Simulation summary

MACE-MPA-0 (machine-learned potential) gives Y$_{2}$TaNbO$_{8}$ (yttrium tantalum niobium oxide) (No. 3) a VRH shear modulus G of 61.56 GPa, an aggregate Young's modulus Y (VRH) of 160.8 GPa, a Poisson's ratio (Voigt–Reuss–Hill average) of 0.306, a polycrystalline longitudinal sound velocity of 5.907 km s⁻¹, a polycrystalline transverse sound velocity of 3.124 km s⁻¹ and a Debye temperature Θ$_{D}$ from the average sound velocity of 445.4 K.
revPBE gives EuPd$_{2}$Ge$_{2}$ (europium palladium germanide) (No. 129) ((110)-plane biaxial strain: +1.5%) a magnetic moment of 1.4 μB per atom.
r2SCAN gives hexagonal tungsten trioxide (No. 191) a C$_{44}$ of 64.22 GPa, a Poisson's ratio (Voigt–Reuss–Hill average) of 0.241, a polycrystalline longitudinal sound velocity of 7.453 km s⁻¹, a polycrystalline transverse sound velocity of 4.354 km s⁻¹ and a Debye temperature Θ$_{D}$ from the average sound velocity of 583.4 K. Experiment gives WO3 (phase not stated) a Debye temperature of 380 K (1 to 55 K, calorimetric, heat capacity).
rev-vdW-DF2 gives Mo$_{2}$S$_{3}$Te$_{5}$W$_{2}$ (No. 6) ((001)-plane biaxial strain: -2.4%) a unit-cell edge length a of 5.720 Å, a lattice parameter b of 3.307 Å, a lattice constant c of 13.75 Å, a density of 8.262 g/cc, an average distance from each atom to its closest neighbor of 2.588 Å and a min. Te–1NN distance of 2.694 Å.
PET-OMat-S (machine-learned potential) gives CdSnTe$_{3}$ (cadmium tin telluride) (No. 160) a volume per atom of 31 A^3/atom.
PBE gives barium iron niobate (No. 123) ((001)-plane biaxial strain: +1.5%) (remark: not the ground state) a magnetic moment of 0.4 μB per atom.
PBEsol gives TiNb$_{3}$Mo$_{2}$C$_{3}$ (titanium niobium molybdenum carbide) (No. 156) (remark: doubtful: it includes the strain energy of another functional's geometry) a formation energy from the elements of -0.5 eV atom⁻¹.
rev-vdW-DF2 predicts that BrGePPb (No. 31) (under biaxial strain of +2% in the (010) plane, other dimensions fixed) has an average distance from each atom to its closest neighbor of 2.658 Å, a min. P–1NN distance of 2.399 Å and a longest P bond length in the first coordination shell of 2.479 Å.
MACE-MPA-0 (machine-learned potential) gives Na2PbSnO4 (P-6m2) a formation energy from the elements of -1.5 eV atom⁻¹.
MACE-MPA-0 (machine-learned potential) predicts that BiRuO$_{3}$ (bismuth ruthenium oxide) (No. 160) (remark: without LO-TO splitting) has a highest optical phonon frequency at Γ of 552 cm^-1.
optB86b-vdW predicts that epsilon-Fe2N-type ditungsten carbide has a volume per atom of 13 A^3/atom.
PBE predicts that TiNiSi2 (P4/mmm) has a unit-cell edge length a of 3.812 Å, a lattice constant c of 3.536 Å, a density of 5.258 g/cc and an average distance from each atom to its closest neighbor of 2.600 Å.
PBEsol predicts that manganese telluride (No. 194) ((0001)-plane biaxial strain: -1%) (remark: doubtful) has a lattice constant c of 6.237 Å. In experiments on unstrained MnTe (α, NiAs type, P63/mmc), a = 4.13, c = 6.672 Å (175 K).
PBEsol gives Zr2Ti2NbN5 (C2/m) (-2% biaxial strain in the (001) plane) a D(E) averaged from about 0.2 eV below to about 0.2 eV above E$_{F}$ of 0.374 states/eV per atom, an elastic strain energy of 15.40 meV per atom and a half-trace of the in-plane stress tensor (compression negative) of -11.84 GPa.
SevenNet-l3i5 (machine-learned potential) predicts that HfMoSi$_{2}$ (hafnium molybdenum silicide) (No. 25) (remark: doubtful: it relaxed to a cell whose proportions differ from the given one's by over 8%) has a formation energy from the elements of -0.5 eV atom⁻¹.
LDA gives a sheet of vanadium ditelluride (uniaxially strained in-plane by +0.75%, normal to a shortest lattice vector) (remark: doubtful) a D(E) averaged from about 0.2 eV below to about 0.2 eV above E$_{F}$ of 0.751 states/eV per atom and a spin polarization near the Fermi level of -17.69 %.
r2SCAN predicts that lithium metathiogermanate (No. 36) has an average electron effective mass of 0.73 m_e.
PBE gives Hg4SSeTe2 (P3m1, no. 156) a volume per atom of 33 A^3/atom.
PET-MAD-S 1.6 (machine-learned potential) predicts that a sheet of Ga$_{2}$SeTe$_{2}$ (in the Sb$_{2}$SeTe$_{2}$ lattice) (remark: without LO-TO splitting) has a highest optical phonon frequency at Γ of 177 cm^-1.
PBE gives AlAsInP (No. 25) ((001)-plane biaxial strain: -1.5%) an elastic strain energy of 3.641 meV per atom and a half-trace of the in-plane stress tensor (compression negative) of -1.513 GPa.
PBE+D3 gives InAlO3 (R-3c) a calculated smallest valence-to-conduction band gap at the same k-point of 2.115 eV.
PBE gives VMo$_{2}$CrN$_{4}$ (vanadium molybdenum chromium nitride) (No. 187) a D(E) averaged from about 0.2 eV below to about 0.2 eV above E$_{F}$ of 0.466 states/eV per atom.
PET-OMat-S (machine-learned potential) predicts that Ti5C2N3 (C2/m) (+1% biaxial strain in the (001) plane) has an elastic strain energy of 3.300 meV per atom and a half-trace of the in-plane stress tensor (compression negative) of 5.292 GPa.
LDA predicts that hexagonal silver oxide has a lowest zone-center optical phonon frequency (negative if imaginary) of 135.1 cm^-1.